Simulation summary

At the PET-MAD-S 1.6 (machine-learned potential) level, TiNbN2 (C2/m, monoclinic) shows a bulk modulus K of 269 GPa.